Computed values

GGA-PBEsol predicts that Si3N4 [P63/m] (isostructural with β-Si3N4, shear plane (0001), shear direction [-12-10], remaining stresses relaxed) has a true shear stress (at 21% shear strain) of 19.0 GPa, a true shear stress (at 24.5% shear strain) of 22.1 GPa, a true shear stress (at 26.2% shear strain) of 23.5 GPa and a true shear stress (at 26.7% shear strain) of 23.7 GPa.
ωB97M-V without VV10//ωB97X-D3(BJ) predicts that gaseous ZnO (name: zinc monoxide) (remark: not checked against measurements; spin-contaminated) has a mean static electronic polarizability of 6.63 Å³.
GGA-PBEsol gives lanthanum and germanium co-doped monoclinic ZrO2 (P21/c) on 6.25% and 3.12% of cation sites respectively, with 1.56% of O sites vacant for charge compensation (stress-free, Zr29La2GeO63 SQS supercell, one configuration) (remark: not checked against measurements) a mean optical permittivity of 5.21.
r²SCAN predicts that an O atom (bonded to 1 In, 1 Ga and 1 Zn; 2.42 Å from the defect) at interstitial H (charge -1; as a hydroxyl; nearest metals Zn at 2.5 Å, In at 2.5 Å, In at 2.7 Å, Zn at 2.7 Å and Zn at 2.8 Å) in melt-quenched amorphous InGaZnO4 (quench rate 270 K/ps) (remark: not checked against measurements; a learned potential made the glass; the structure isn't a minimum in HSE06; it may ionize in a larger cell; metals trap two of the electrons, and in HSE06 such forms are almost never as stable as charge +1; includes a lasting rearrangement of the glass; without the cell's charged background, about 0.2 eV higher per unit of positive charge; with the core hole its sign may differ) has an initial-state O 1s binding-energy shift (relative to its element's mean in the defect-free film) of -0.50 eV and an initial-state O 1s binding-energy shift (relative to the same atom without the defect) of -0.09 eV.
PBEsol ΔSCF on r2SCAN+rVV10 geometries predicts that a B atom (bonded to 2 Cl, and to 2 Cu of the surface) of intact adsorbed BCl2 on pristine copper (111) substrate (adsorbate coverage of 1.14 per nm²) (remark: not checked against measurements) has a core-level B 1s binding-energy shift (relative to B bonded to 3 Cl in gaseous BCl3, after adding the adsorbate-free surface's work function) of -4.53 eV.
LAK on r2SCAN geometries predicts that an O atom (neighbours Ga at 1.83 Å (which has 3 O), Ga at 1.84 Å (4 O), In at 2.16 Å (5 O); 3.55 Å from the defect) at an O vacancy holding one H (charge 0; as H on metal; the missing O was bonded to 3 Ga; nearest metals Ga at 1.8 Å, Ga at 2.0 Å, Ga at 2.7 Å, Ga at 3.1 Å and Ga at 3.4 Å) in amorphous In-Ga oxide (In:Ga = 1:5) (remark: not checked against measurements; a learned potential made the glass; this form is never the stable one in HSE06) has an isotropic ¹⁷O hyperfine coupling of -87.0 MHz, a principal ¹⁷O hyperfine value (smallest in size) of -75.0 MHz, a principal ¹⁷O hyperfine value (middle in size) of -75.0 MHz and a principal ¹⁷O hyperfine value (largest in size) of -112 MHz.
harmonic transition-state theory on RPBE//rev-vdW-DF2 gives *SiF3N(CH3)2 → *SiF2N(CH3)2 + *F on t-WSi2(112) (tetragonal phase, Si-terminated) (remark: the saddle has no imaginary mode on a rigid slab) a log10 of the backward rate constant in s⁻¹ (300 °C, per site at unit coverages) of -3.4 and a log10 of the reaction probability per collision from the gas (300 °C) of -15.0.
r²SCAN gives N on O's site next to W on Hf's site in HfZrO4 [Pc] (polar orthorhombic phase, Hf and Zr in alternate (001) planes, charge +1, at a 3-fold site of O, C1 symmetry, local vibrational mode: the only one, mainly a stretch of W-N) (remark: its lab check passed, but had no case like this) an isotope shift of the harmonic wavenumber (¹⁵N in place of ¹⁴N at the defect's N) of -29.1 cm-1.
ωB97M-V/SMD//B3LYP-D4 predicts that the second transition state in the aqueous cleavage of the Si-N bond of Si(NH2)2(OH)-NHSiH3 (a cluster model of silicon nitride) by H2O2 (keeping its O-O bond) (3 further explicit waters, etchant at 1 mol/L, associative path; at this point: H transfer) has a Si-N Wiberg bond order (bond to the leaving group) of 0.53, an intrinsic atomic orbital charge on the central Si of 1.76 e and an intrinsic atomic orbital charge on the leaving N of -1.06 e.
ωB97M-V//ωB97X-D3(BJ) predicts that the gas-phase dissociative ionization e⁻ + (CF3)2CHOH → CF3CHCF3 + OH⁺ + 2 e⁻ (parent molecule: hexafluoroisopropanol) has a thermochemical threshold energy at 0 K of 17.05 eV.
r²SCAN gives polar orthorhombic (Pca21) HfO2 with Ce on 6.25% of the cation sites ((001) growth plane, -1% biaxial strain, disorder represented by a single quasi-random Hf30Ce2O64 supercell) (remark: not checked against measurements) a lattice constant a of 5.216 Å, a lattice constant b of 5.007 Å and a lattice constant c of 5.121 Å.
r2SCAN+rVV10 predicts that the reaction HfCp2Cl2 → Hf(C5H5)2Cl* + Cl* (HfCp2Cl2 = dichlorobis(cyclopentadienyl)hafnium) at a full inhibitor layer of acetic acid (bound by AcOH → C2H3O2* + ½ H2; 7.4 per nm²), less one molecule per cell, on clean (110) surface of tungsten (supercell area of 1.48 nm²) (remark: not checked against measurements; a product has no bond to the surface, and might desorb; the inhibitors move aside, over an unknown barrier) has a reaction energy (from the separated reactants to the adsorbed products) of 0.37 eV.
r²SCAN predicts that Ge:Bi (Fd-3m, [Bi] = 3.4×10²⁰ cm⁻³, 0.781% of Ge sites) (neutral dopants in a periodic supercell, undoped r2SCAN lattice parameters, without SOC, CBM taken at L) (remark: not checked against measurements) has a band velocity relative to the undoped band's (corrected for the array's band folding, at the Fermi surface) of 0.98, a spectral weight kept by the unfolded band (at the Fermi surface) of 96 %, a share of the band on Bi (at the Fermi surface) of 4.2 % and a share of the band on the replaced atom before doping (at the Fermi surface) of 0.8 %.
RPBE gives LiAg2Ge [Fm-3m] (remark: not checked against measurements) a squared Drude plasma energy of 36.1 eV².
B2GP-PLYP-D3(BJ)//ωB97X-D3(BJ) predicts that dissociative electron ionisation of an isolated SiClBr molecule into SiCl⁺, atomic bromine and 2 outgoing electrons (remark: not checked against measurements) has a thermochemical threshold energy at 0 K of 10.97 eV.
PBE0-D3(BJ)//ωB97X-D3(BJ) gives the gas-phase dissociative electron attachment e⁻ + BMe2(CH2tBu) → BMe2⁻ + CH2tBu (remark: not checked against measurements) a thermochemical threshold energy at 0 K of 4.20 eV.
rev-vdW-DF2 gives an adlayer of hfac on Ru(0001) (1.59 nm² cell, hfac: hexafluoroacetylacetonate) a work function (2.5 per nm²) of 5.61 eV, a mean Bader charge per adsorbate (2.5 per nm²) of -1.12 e, a work function (3.1 per nm²) of 5.69 eV and a mean Bader charge per adsorbate (3.1 per nm²) of -0.88 e.
r²SCAN predicts that wurtzite ZnO with 50% Be on the cation sublattice (stress-free, Zn24Be24O48 SQS supercell, one configuration) (remark: not checked against measurements) has a static permittivity perpendicular to c (at fixed strain) of 9.49 and a static permittivity along c (at fixed strain) of 9.60.
scalar-relativistic ωB97M-V predicts that an isolated pair of neutral He and Hf atoms (lowest electronic state found, spin-unrestricted) (remark: unlike r2SCAN's) has a net number of unpaired spins (0.1 Å apart) of 4, a net number of unpaired spins (0.125 Å apart) of 4, a net number of unpaired spins (0.15 Å apart) of 4, a net number of unpaired spins (0.2 Å apart) of 4 and a net number of unpaired spins (0.4 Å apart) of 2.
r2SCAN on r2SCAN+rVV10 geometries gives intact adsorbed Co(CO)3(NO) on clean (110) surface of NiAl (adsorbate coverage of 1.08 per nm²) a work function with the adsorbate of 5.30 eV.
PBE0-D3(BJ)//ωB97X-D3(BJ) gives the gas-phase dissociative ionization e⁻ + IrCl2(OH) → IrCl2⁺ + OH + 2 e⁻ (remark: not checked against measurements; a ground state's spin is unsure) a thermochemical threshold energy at 0 K of 12.35 eV.
rev-vdW-DF2 predicts that the dissociation of adsorbed SiF2I2 into adsorbed SiFI2 and adsorbed F on the Si-terminated (021) surface of C49-TiSi2 (indexed with a < c < b) (remark: this method missed its lab check; the path may rise further; only an estimate, as no saddle converged) has an activation barrier from the adsorbed reactant of 0.58 eV and an energy of the transition state relative to the gas-phase reactant of 0.14 eV.
r2SCAN-D4/SMD//B3LYP-D4 with 12 explicit outer waters gives the substitution step from [Ru(OH)4(H2O)2] + H2O2 to [Ru(HO2)(OH)3(H2O)2] + H2O in water (ligand, in any protonation state: peroxide) (remark: not checked against measurements, and ωB97M-V/SMD's mean absolute error on binding constants is 1.8 log units) a log10 of the equilibrium constant at 25 °C of 3.4.
LDA gives AlN (wurtzite), Sr content 12.5% and Sn content 12.5% of cation sites (stress-free, Al36Sr6Sn6N48 SQS supercell, one configuration) a longitudinal sound speed along c at open circuit of 8.41 km/s.
ωB97M-V//r2SCAN+rVV10 predicts that an inhibitor layer of butylamine (bound by BuNH2 + OH* → C4H10N* + H2O) on methylated amorphous SiO2 with 2.8 × 10¹⁴ Si-CH3/cm² and 1.4 × 10¹⁴ OH/cm² (SiOCH model) (supercell area of 1.45 nm²) (remark: r2SCAN+rVV10 missed its lab check on layers' densities and losses; another form might fill its gaps; one patch of a glass that a learned potential made; the slab may have a lower form; this layer may not form) has a saturation coverage (until sites run out or further molecules gain over 0.6 eV less than the first) of 0.7 molecules per nm².
GGA-PBEsol gives AlN (wurtzite), Mg content 16.7% and Si content 16.7% of cation sites (zero pressure, single Al32Mg8Si8N48 SQS realization, uniform (no nucleation or domain walls) switching through the layered hexagonal structure) (remark: the same calculation in r2SCAN+rVV10 missed its lab check; real films switch at far lower fields) an intrinsic coercive field from the path's steepest slope (forward) of 28.6 MV/cm and an intrinsic coercive field from the path's steepest slope (backward) of 29.0 MV/cm.
r2SCAN-D4//ωB97X-D3(BJ) gives the dissociation of SiF3(NH2) into SiF2(NH2) and F in the gas phase (remark: not checked against measurements) a bond dissociation energy at 0 K of 6.84 eV.
ωB97M-V/SMD//B3LYP-D4 with 12 explicit outer waters predicts that [CuF3(H2O)3]⁻ in aqueous solution (doublet state, octahedral geometry) has a total intrinsic atomic orbital charge on the outer waters of -0.14 e.
rev-vdW-DF2 predicts that the decomposition of CH3CHCHC* into CH3CCHC* and H* over Ni/Si-terminated NiSi(010) (lattice constants ordered b < a < c) (remark: this method missed its lab check) has an activation barrier from the adsorbed reactant of 1.27 eV.
ωB97X-D3(BJ) gives the activated complex in the gas-phase protolytic reaction between TaCl5 and HCOOH that yields Ta(HCOO)Cl4 and HCl (singlet reaction channel) a magnitude of the imaginary frequency of 177 cm-1 and a total Hirshfeld charge on the first reactant's atoms of 0.04 e.
HSE06-D3(BJ)//r2SCAN+rVV10 predicts that the etch step (*Si)2(*SiH)SiF + HF(g) + H2O(g) → (*Si)2SiF2 + *SiH2 + H2O(g) (HF breaking the Si-Si dimer bond, with H2O as the proton's relay; doped with P; P in place of a subsurface Si, two bonds from the site) on (2×1) Si(100) with one hydrogen atom chemisorbed on each atom of the surface dimers (in-plane cell area of 1.18 nm²) (remark: a state is metallic, and so sensitive to the k-mesh; for very heavy doping, and the dopant's effect is uncertain by about 0.1 eV; its electronic state is in doubt; its k-points omit Γ, so the gap may be too wide) has a calculated gap of the thin slab with its surface states (after the step, with any gaseous product gone) of 0.04 eV.
transition-state theory on optB88-vdW//r2SCAN+rVV10 (no better than guessing on published processes) gives the initial uptake of HfCl4 after the inhibitor acetic acid (100 Pa; a layer with a one-molecule gap in each cell wherever it stays) on bare Cu(111) surface relative to amorphous Al2O3 with 7.2 OH nm⁻² (10 Pa precursor partial pressure) (remark: r2SCAN+rVV10 missed its lab check on sticking probabilities; first steps on ideal surfaces, not a film's selectivity; one patch of a glass that a learned potential made; the limits are for a further step that takes 1 s or no time; the slab has a lower form; this approach missed its lab check on selectivity; uptake on Al2O3 is rough; uptake on Cu(111) is rough) a lower limit of log10 of the uptake rate on Cu(111) over that on Al2O3 (250 °C) of 0.0, a lower limit of log10 of the uptake rate on Cu(111) over that on Al2O3 (350 °C) of 2.7, a upper limit of log10 of the uptake rate on Cu(111) over that on Al2O3 (250 °C) of 6.4 and a upper limit of log10 of the uptake rate on Cu(111) over that on Al2O3 (350 °C) of 6.1.